{"compound": "V₂Mn₃Co₃O₁₆", "space_group": "P1", "method": "r2SCAN+U", "Bader volume averaged over Co sites [Å^3]": 7.1, "Bader volume averaged over Mn sites [Å^3]": 6.7, "Bader volume averaged over V sites [Å^3]": 6.4, "Bader volume averaged over O sites [Å^3]": 11.6}